{"compound": "Ag₅Cu", "space_group": "Amm2", "method": "vdW-DF2", "density of states within about 0.2 eV of the Fermi level [states/eV per atom]": 0.277}
{"compound": "TaMo₃Se₇Te", "space_group": "Cm", "method": "rev-vdW-DF2", "density of states within about 0.4 eV of the Fermi level [states/eV per atom]": 0.372}
{"compound": "Sc₂Rh₄ZnSn", "space_group": "R3̄m", "method": "r2SCAN+rVV10", "energy of formation [eV/atom]": -0.93}
{"compound": "Ba₂CaRuO₆", "space_group": "I4/m", "system": "V_Ba⁰ defect, 30-atom cell, from the pure elements", "method": "HSE", "remark": "not the ground state; doubtful: it includes the strain energy of another functional's geometry", "defect formation energy [eV]": 8.47}
{"compound": "titanium(III) nitride (TiN)", "system": "Rh_Ti defect, 1 in 16", "method": "LAK", "density of states within about 0.4 eV of the Fermi level [states/eV per atom]": 0.457}
{"compound": "Ni₄Cu₃Al₇", "space_group": "Amm2", "method": "WC", "density of states within about 0.4 eV of the Fermi level [states/eV per atom]": 0.272}
{"compound": "yttrium tetraboride (YB₄)", "space_group": "P4/mbm", "system": "La_Y defect, 1 in 8", "method": "r²SCAN", "substitution energy [eV]": 0.36}
{"compound": "Sn4SbP2", "space_group": "R-3m", "system": "Al substituting for Sn (6-fold site), 1 in 16", "method": "HSE", "remark": "doubtful: it includes the strain energy of another functional's geometry", "substitution energy [eV]": -0.15}
{"compound": "Cu₃TaS₃Te", "space_group": "R3m", "system": "V_S⁰ defect, 32-atom cell", "method": "r2SCAN+D3(BJ)-ATM", "computed widest gap near the Fermi level [eV]": 1.293, "computed gap between filled and empty levels [eV]": 1.293}
{"compound": "Sr6Sb3O2", "system": "(101) film, about 15 Å thick (on the ordered crystal's own axes), with S for the outermost O", "method": "vdW-DF2", "remark": "doubtful", "work function [eV]": 3.21}
{"compound": "V₂W₇ (101̄0)", "space_group": "P3̄m1", "system": "15.2 Å film", "method": "GGA-PBEsol", "density of states within about 0.2 eV of the Fermi level [states/eV per atom]": 0.584}
{"compound": "TlPS₃ (110)", "space_group": "Immm", "system": "5.1 Å film", "method": "HSE", "ionization energy [eV]": 6.30}
{"compound": "L10 VIr", "space_group": "P4/mmm", "system": "Rh substituting for Ir, 1 in 16", "method": "r²SCAN", "remark": "doubtful: the cell, or its vacuum, may be too small for this result", "mean distance from the doped site to its 12 nearest neighbours [Å]": 2.696}
{"compound": "KAgC₂ (110)", "space_group": "P4/mmm", "system": "14.9 Å film", "method": "r2SCAN+rVV10", "electron affinity [eV]": 2.80}
{"compound": "Cu₂MoO₅", "space_group": "C2/m", "method": "PBEsol+DMFT", "largest lasting moment of a d shell in the paramagnet [μB]": 0.907, "largest instantaneous moment of a d shell [μB]": 0.970}
{"compound": "TiAl3", "space_group": "I4/mmm", "method": "HSE", "density of states within about 0.4 eV of the Fermi level [states/eV per atom]": 0.285}
{"compound": "CaIrGaAl", "space_group": "R3m", "method": "MACE-MPA-0 (machine-learned potential)", "shear modulus (Hill average) [GPa]": 34.47, "Young's modulus (Hill average) [GPa]": 88.22, "elastic constant C11 [GPa]": 153.6, "elastic constant C12 [GPa]": 76.11, "elastic constant C13 [GPa]": 20.14, "elastic constant C33 [GPa]": 97.14}
{"compound": "TbRh₂Ge₂ (100)", "space_group": "I4/mmm", "system": "8.2 Å film", "method": "HSE", "remark": "doubtful: it includes the strain energy of another functional's geometry", "surface energy [J/m2]": 0.72}
{"compound": "AlGaBi2V4O16", "space_group": "P1", "method": "r²SCAN", "energy of formation [eV/atom]": -2.31}
{"compound": "TaMoNiAl (110)", "space_group": "F4̄3m", "system": "6.5 Å film", "method": "HSE", "work function [eV]": 4.51}
{"compound": "CsAuF6", "space_group": "R-3", "system": "(11-20) surface, 11.9 Å film", "method": "r²SCAN", "ionization energy [eV]": 9.14}
{"compound": "β-indium(II) selenide", "system": "Sc_Se defect, 1 in 16", "method": "r2SCAN+rVV10", "remark": "doubtful", "net spin moment of the cell [μB]": 0.334, "largest spin moment on one atom [μB]": 0.232}
{"compound": "MgSc₂Au₄In", "system": "slab model of the (112̄0) surface, about 12 Å thick ({110} on the underlying cubic axes)", "method": "optPBE-vdW", "work function [eV]": 4.16}
{"compound": "Pd₅PtAl₂", "space_group": "I4/mmm", "method": "GGA-PBEsol", "remark": "doubtful: the cell and its end members may not have kept one structure", "energy of mixing from Pt3Al and Pd3Al in the Pm-3m structure [meV/atom]": -3.825}
{"compound": "Hf5Te4", "space_group": "I4/m", "system": "La substituting for Hf (13-fold site), 6.67% La", "method": "r2SCAN+SOC", "density of states within about 0.4 eV of the Fermi level [states/eV per atom]": 0.606}
{"compound": "PtTe (101)", "space_group": "P4₂/mmc", "system": "3.4 Å film", "method": "HISS+SOC", "remark": "doubtful", "computed smallest direct gap [eV]": 0.584}
{"compound": "RbMnCl3", "space_group": "P4/mbm", "method": "r²SCAN", "remark": "not the ground state", "net moment [μB/atom]": 1.00}
{"compound": "Ba2CuGa3Al4", "space_group": "C222", "system": "Si substituting for Ga (5-fold site), 1 in 9", "method": "PET-MAD-S 1.6 (machine-learned potential)", "substitution energy [eV]": 0.23}
{"compound": "Hf₂SnS₅Se", "system": "Zr_Hf defect (next to 6 S) in a sheet, 1 in 6", "method": "LDA", "remark": "doubtful", "electron affinity [eV]": 5.87}
{"compound": "Ag3TeSe3Br", "space_group": "R3m", "system": "P substituting for Se, 1 in 12", "method": "r2SCAN+SOC", "computed gap between filled and empty levels [eV]": 0.301}
{"compound": "ZrMn4In", "space_group": "F-43m", "method": "HSEsol", "remark": "doubtful: the result may owe much to the strain of another method's geometry", "density of states within about 0.4 eV of the Fermi level [states/eV per atom]": 0.382, "spin polarisation near the Fermi level [%]": 12.24, "largest spin moment on one atom [μB]": 3.557}
{"compound": "Ga₂Al₅P₄As₃", "space_group": "R3m", "system": "Se_P defect (site 3 of 4), 1 in 16", "method": "SG4", "substitution energy [eV]": 0.43}